DFT results

A Ga atom (bonded to 4 O; 2.67 Å from the defect) at interstitial H (charge -1; as a hydroxyl; nearest metals Zn at 2.6 Å, Zn at 2.6 Å, Zn at 2.6 Å, Ga at 2.7 Å and Zn at 2.7 Å) in amorphous InGaZnO_x (In/Ga/Zn molar ratio 1/3/6) was studied in r2SCAN (remark: not checked against measurements; a learned potential made the glass; metals trap two of the electrons, and in HSE06 such forms are almost never as stable as charge +1; includes a lasting rearrangement of the glass; without the cell's charged background, about 0.2 eV higher per unit of positive charge; with the core hole its sign may differ), where its initial-state Ga 1s binding-energy shift (relative to its element's mean in the defect-free film) equals 0.18 eV and its initial-state Ga 1s binding-energy shift (relative to the same atom without the defect) equals -0.01 eV.

gaseous TiCp(OH)2Cl was studied in ωB97X-D3(BJ), where its dipole moment equals 3.79 D.

Within HSE06, Ga on Al's site next to Ge on Al's site in alpha-Al2O3 (R-3c) (charge 0, spin 1/2, about C3 symmetry, nucleus: Al with 6 O at 1.84 to 1.99 Å, 3.47 Å from the atom with the most spin, mean of 3 alike) (remark: this charge is never the stable one) is found to have a quadrupole coupling eQVzz/h of ²⁷Al of -3.31 MHz, a field-gradient asymmetry η of 0.69, a net spin on the atom (in its Voronoi cell) of 0.002 electrons, a net p spin on the atom (in its PAW sphere) of 0.001 electrons and a net d spin on the atom (in its PAW sphere) of 0.001 electrons.

Fluorine on the oxygen site neighboring yttrium on the germanium site in alpha-quartz germania (charge +1, spin 1/2, about C1 symmetry, nucleus: Ge with 4 O at 1.73 to 1.74 Å, 4.41 Å from the atom with the most spin) was studied in DD-PBE0 on HSE06 geometries (remark: the isotropic part lacks core polarization), where its isotropic ⁷³Ge hyperfine coupling a equals 0.72 MHz and its axial ⁷³Ge hyperfine coupling b (A∥ = a + 2b) equals -0.01 MHz.